Q: What does DFT (PBEsol) give for a Nb-for-W substitution in WO3 (P212121) (1-in-8 replacement)?
A: The cell length a is 5.362 Å, the b lattice parameter is 5.365 Å, the cell parameter along the c axis is 7.794 Å, the average distance from the dopant site to its 6 nearest neighbors is 1.979 Å and the volume change per atom is 2.733 %.

Q: What does r2SCAN+rVV10 give for a vanadium-for-W substitution in ordered W0.5Mo0.5S0.5Te1.5 (Cm) (1-in-4 replacement)?
A: The cell length a is 6.891 Å, the b lattice parameter is 27.89 Å, the cell parameter along the c axis is 3.445 Å, the average distance from the dopant site to its 6 nearest neighbors is 2.650 Å and the volume change per atom is 0.129 %.